L12 Fe3Ga [Pm-3m] (-2% biaxial strain in the (001) plane) was studied in vdW-DF2, where its net magnetic moment equals 1.7 μB per atom. Within HSE06, trigonal Zn₃Cd₃SeTe₅ [No. 156] (under 1.5 GPa) (remark: without LO-TO splitting) is found to have a highest zone-center phonon frequency of 225 cm⁻¹. Cu2ZnSiTe4 [I-4] was studied in GW (G0W0@r²SCAN), where its computed smallest direct gap equals 1.220 eV. When Cu2ZnSiTe4 (stannite, I-42m) is measured, the band gap is 1.47 eV (300 K, direct). orthorhombic Zn₂SrO₃ [No. 71] ((001) plane strained biaxially by -4.5%) was studied in r2SCAN, where its energy relative to the unstrained cell equals 34.60 meV/atom and its mean in-plane stress, positive in tension equals -10.10 GPa.